DFT results

Task: estimate the HSE06 on r²SCAN geometries result for an O atom (bonded to 2 In and 1 Ga; 2.64 Å from the defect) at interstitial H (charge -1; as H on metal; nearest metals Ga at 1.6 Å, In at 2.9 Å, In at 3.1 Å, Zn at 3.2 Å and In at 3.3 Å) in non-crystalline In–Ga–Zn oxide with [In]:[Ga]:[Zn] = 10:1:1 (remark: such values missed their lab check; a learned potential made the glass; the structure isn't a minimum in HSE06; usually not the lowest form at this charge).
Answer: oxygen-17 quadrupolar coupling C_Q 3.37 MHz

Task: estimate the HSE06 on r²SCAN geometries result for an O atom (neighbours Ga at 1.83 Å (which has 4 O), Zn at 1.91 Å (4 O), Zn at 1.94 Å (3 O); 3.03 Å from the defect) at an O vacancy (charge 0; the missing O was bonded to 1 Ga and 2 Zn; nearest metals Ga at 1.5 Å, Zn at 1.6 Å, Zn at 1.8 Å, Zn at 2.9 Å and Zn at 3.8 Å) in amorphous oxide of Ga and Zn in the atomic ratio 1:1 (remark: such values missed their lab check; a learned potential made the glass).
Answer: oxygen-17 quadrupolar coupling C_Q 5.74 MHz and EFG tensor asymmetry 0.74

Task: estimate the LAK on r²SCAN geometries result for an O atom (bonded to 2 In and 1 Ga; 3.66 Å from the defect) at an O vacancy (charge 0; the missing O was bonded to 2 In and 2 Ga; nearest metals In at 1.9 Å, Ga at 1.9 Å, Ga at 2.4 Å, In at 2.4 Å and In at 3.6 Å) in amorphous In-Ga-Zn oxide (In:Ga:Zn = 2:3:1) (remark: such values missed their lab check; a learned potential made the glass).
Answer: oxygen-17 quadrupolar coupling C_Q 5.96 MHz

Q: What does LAK on r²SCAN geometries give for an O atom (bonded to 3 In and 1 Ga; 3.26 Å from the defect) at an O vacancy (charge 0; the missing O was bonded to 2 In and 1 Ga; nearest metals In at 1.3 Å, In at 1.9 Å, Ga at 2.6 Å, Zn at 3.1 Å and In at 3.9 Å) in non-crystalline In–Ga–Zn oxide with [In]:[Ga]:[Zn] = 4:1:1 (remark: such values missed their lab check; a learned potential made the glass)?
A: The oxygen-17 quadrupolar coupling C_Q is -1.76 MHz.

Q: What does r2SCAN meta-GGA give for an O atom (bonded to 1 In and 3 Zn; 1.98 Å from the defect) at an O vacancy (charge +2; the missing O was bonded to 2 In and 2 Zn; nearest metals Zn at 2.1 Å, Zn at 2.5 Å, In at 2.5 Å, Zn at 2.9 Å and In at 2.9 Å) in amorphous oxide of In and Zn in the atomic ratio 1:3 (remark: such values missed their lab check; a learned potential made the glass; includes a lasting rearrangement of the glass)?
A: The oxygen-17 quadrupolar coupling C_Q is 2.74 MHz and the EFG tensor asymmetry is 0.69.

Task: estimate the HSE06 on r²SCAN geometries result for an O atom (bonded to 4 Zn; 3.55 Å from the defect) at an O vacancy (charge 0; the missing O was bonded to 1 Ga and 3 Zn; nearest metals Zn at 1.6 Å, Ga at 1.6 Å, Zn at 2.4 Å, Zn at 2.4 Å and Ga at 3.2 Å) in amorphous oxide of Ga and Zn in the atomic ratio 1:5 (remark: such values missed their lab check; a learned potential made the glass).
Answer: oxygen-17 quadrupolar coupling C_Q 2.06 MHz

Task: estimate the LAK on r²SCAN geometries result for an O atom (bonded to 1 In and 2 Ga; 2.55 Å from the defect) at interstitial H (charge -1; as H on metal; nearest metals Ga at 1.6 Å, In at 2.1 Å, Ga at 3.0 Å, Ga at 3.0 Å and Ga at 3.3 Å) in amorphous oxide of In and Ga in the atomic ratio 1:5 (remark: such values missed their lab check; a learned potential made the glass; usually not the lowest form at this charge).
Answer: oxygen-17 quadrupolar coupling C_Q 4.70 MHz

Task: estimate the LAK on r²SCAN geometries result for an O atom (bonded to 1 In and 2 Ga; 2.91 Å from the defect) at interstitial H (charge +1; as a hydroxyl; nearest metals Ga at 2.5 Å, In at 2.6 Å, Ga at 2.7 Å, Ga at 2.8 Å and In at 3.2 Å) in amorphous oxide of In and Ga in the atomic ratio 1:2 (remark: such values missed their lab check; a learned potential made the glass).
Answer: oxygen-17 quadrupolar coupling C_Q 5.81 MHz